RPBE//r²SCAN+rVV10 run on otherwise clean Ge(001)-2×1, reaction NH2* → NH* + H* (decomposition of an adsorbed fragment; the group's H moves to a surface Ge atom that is two bonds from its site, and its N atom bonds to a surface Ge atom that is bonded to its site) at neighbouring atoms of two dimers in one row (Ge-NH2 and Ge-H), 2.56 nm² cell (remark: r2SCAN+rVV10 missed its lab check on barriers; a spin crossing wasn't calculated; a state with two lone dangling bonds may have a lower, spin-polarized form; its electronic state is in doubt; may be too high, as neighbouring dimers tilt alike at a saddle) finished: reverse barrier = 0.73 eV